First-principles data

| Compound | Symmetry | System | Method | Remark | Result |
|---|---|---|---|---|---|
| Sc4In3YN8 | Pm | +0.8% biaxial strain in the (001) plane | GGA-PBEsol | - | E_strained − E_unstrained 1.893 meV/atom; mean in-plane stress σ∥ (positive = tensile) 3.311 GPa |
| CdHgZnS3 | P3m1 | +2% biaxial strain in the (0001) plane | r2SCAN meta-GGA | - | E_strained − E_unstrained 5.427 meV/atom; mean in-plane stress σ∥ (positive = tensile) 1.955 GPa |
| SiGe5N8 | R-3m | +4.5% shear strain between [11-20] and [1-100] | GGA-PBEsol | - | E_strained − E_unstrained 12.22 meV/atom; shear stress 8.895 GPa |
| InAs (indium(III) arsenide) | - | applied [001]–[110] shear of +1.8% | CHGNet 0.3.0 (machine-learned potential) | - | E_strained − E_unstrained 0.300 meV/atom; shear stress 0.151 GPa |
| rhombohedral Ge5Si9 | No. 160 | +1% biaxial strain parallel to (10-10) | PET-MAD-S 1.6 (machine-learned potential) | - | E_strained − E_unstrained 2.184 meV/atom; mean in-plane stress σ∥ (positive = tensile) 1.650 GPa |
| TiPO4 | Cmcm | -0.5% biaxial strain in the (010) plane | PET-OMAD-S (machine-learned potential) | - | E_strained − E_unstrained 0.448 meV/atom; mean in-plane stress σ∥ (positive = tensile) -1.331 GPa |
| orthorhombic GeO4Si | No. 65 | +3% biaxial strain parallel to (001) | rigid-ion Morse (force field) | - | E_strained − E_unstrained 20.48 meV/atom; mean in-plane stress σ∥ (positive = tensile) 11.34 GPa |
| monoclinic GaN6Sc4Y | No. 8 | +0.5% biaxial strain parallel to (100) | PET-OMat-S (machine-learned potential) | - | E_strained − E_unstrained 0.708 meV/atom; mean in-plane stress σ∥ (positive = tensile) 1.928 GPa |
| monoclinic CNTaW | No. 8 | uniaxial strain ε = +4.5% along [010] | DFT-LDA | doubtful: it includes the strain energy of another functional's geometry | E_strained − E_unstrained 44.92 meV/atom |
| β-Ge3N4 | P63/m | +0.75% uniaxial strain along [1-100] | GGA-PBE | - | E_strained − E_unstrained 0.436 meV/atom; tension-positive uniaxial stress 1.419 GPa |
| BrMoTe4 | - | 2D sheet, uniaxially strained in-plane by +2%, normal to a shortest lattice vector, remaining dimensions unchanged | r2SCAN meta-GGA | - | E_strained − E_unstrained 0.494 meV/atom; uniaxial stress (tension positive) 0.220 N/m |
| 2H-tin(IV) sulfide | - | applied [11-20]–[1-100] shear of +1.5% | DFT-LDA | - | E_strained − E_unstrained 0.780 meV/atom; shear stress 0.778 GPa |
| tetragonal HfO6Sr2Ti | No. 123 | uniaxial strain ε = +1.2% along [001] | MACE-MPA-0+D3(BJ) (machine-learned potential) | - | E_strained − E_unstrained 1.712 meV/atom; tension-positive uniaxial stress 3.458 GPa |
| titania(B) | No. 12 | +0.8% biaxial strain parallel to (001) | PET-OMat-S (machine-learned potential) | - | E_strained − E_unstrained 1.605 meV/atom; mean in-plane stress σ∥ (positive = tensile) 2.600 GPa |
| W3MoCrN5 | P3m1 | -1% uniaxial strain along [0001] | SevenNet-l3i5 (machine-learned potential) | - | E_strained − E_unstrained 1.683 meV/atom; tension-positive uniaxial stress -5.215 GPa |
| monoclinic Mo4Se5Te3 | No. 6 | -1% biaxial strain parallel to (001) | r2SCAN+D3(BJ)-ATM | - | E_strained − E_unstrained 2.740 meV/atom; mean in-plane stress σ∥ (positive = tensile) -1.952 GPa |
| high-temperature clinoenstatite (MgSiO3) | C2/c | +3% biaxial strain in the (001) plane | PET-MAD-S 1.6 (machine-learned potential) | - | E_strained − E_unstrained 11.07 meV/atom; mean in-plane stress σ∥ (positive = tensile) 5.261 GPa |
| trigonal Cd4HgSe5 | No. 156 | biaxially strained by +2.4% in the (0001) plane, cell otherwise fixed | CHGNet 0.3.0 (machine-learned potential) | - | E_strained − E_unstrained 9.689 meV/atom; mean in-plane stress σ∥ (positive = tensile) 1.973 GPa |
| PdNi3Si4 | Pm | +2.4% uniaxial strain along [001], other dimensions held | SevenNet-l3i5 (machine-learned potential) | - | E_strained − E_unstrained 4.290 meV/atom; tension-positive uniaxial stress 4.362 GPa |
| chalcopyrite-type LiN2P | - | -1% biaxial strain parallel to (001) | PET-MAD-S 1.6 (machine-learned potential) | - | E_strained − E_unstrained 0.902 meV/atom; mean in-plane stress σ∥ (positive = tensile) -1.576 GPa |
| orthorhombic SnSb (tin antimonide) | No. 53 | -1% biaxial strain parallel to (001) | SevenNet-l3i5 (machine-learned potential) | - | E_strained − E_unstrained 1.392 meV/atom; mean in-plane stress σ∥ (positive = tensile) -0.774 GPa |
| tetragonal Hf2O8TiZr | No. 111 | -0.5% biaxial strain parallel to (001) | PET-OMAD-S (machine-learned potential) | - | E_strained − E_unstrained 0.678 meV/atom; mean in-plane stress σ∥ (positive = tensile) -2.105 GPa |
| rhombohedral KLaTe2 | No. 166 | uniaxial strain ε = -3% along [1-100] | GGA-PBEsol | - | E_strained − E_unstrained 4.228 meV/atom; tension-positive uniaxial stress -1.116 GPa |
| monoclinic BaBi2CaGa2 | No. 10 | +2.4% axial strain along [100] at fixed cross-section | PET-MAD-S 1.6 (machine-learned potential) | - | E_strained − E_unstrained 2.620 meV/atom; tension-positive uniaxial stress 1.097 GPa |
| kyanite (Al2SiO5) | P-1 | -3% uniaxial strain along [001] | SevenNet-0+D3(BJ) (machine-learned potential) | - | E_strained − E_unstrained 7.350 meV/atom; tension-positive uniaxial stress -8.366 GPa |
| monoclinic AlIn4N5 | No. 12 | -1% biaxial strain parallel to (001) | GFN1-xTB (tight binding) | - | E_strained − E_unstrained 2.024 meV/atom; mean in-plane stress σ∥ (positive = tensile) -2.488 GPa |
| tetragonal Te3Tl5 | No. 140 | +2% biaxial strain parallel to (100) | PET-OMat-S (machine-learned potential) | - | E_strained − E_unstrained 3.363 meV/atom; mean in-plane stress σ∥ (positive = tensile) 0.753 GPa |
| trigonal Ga3InS2Se2 | No. 156 | uniaxial strain ε = -1% along [11-20] | PET-OMAD-S+D3(BJ) (machine-learned potential) | - | E_strained − E_unstrained 0.626 meV/atom; tension-positive uniaxial stress -0.880 GPa |
| tetragonal Cs2I6Pd | No. 139 | +0.5% biaxial strain parallel to (001) | MACE-MPA-0 (machine-learned potential) | - | E_strained − E_unstrained 0.176 meV/atom; mean in-plane stress σ∥ (positive = tensile) 0.122 GPa |
| monoclinic GeO8Si2Sn | No. 10 | -0.75% biaxial strain parallel to (001) | SevenNet-l3i5 (machine-learned potential) | - | E_strained − E_unstrained 1.280 meV/atom; mean in-plane stress σ∥ (positive = tensile) -2.895 GPa |
| hexagonal CuGeIn2O6 | No. 187 | +1.2% biaxial strain parallel to (0001) | CHGNet 0.3.0 (machine-learned potential) | - | E_strained − E_unstrained 1.953 meV/atom; mean in-plane stress σ∥ (positive = tensile) 2.095 GPa |
| hexagonal S6SnTa3 | No. 193 | -1.6% biaxial strain parallel to (11-20) | GGA-PBEsol | - | E_strained − E_unstrained 5.364 meV/atom; mean in-plane stress σ∥ (positive = tensile) -2.570 GPa |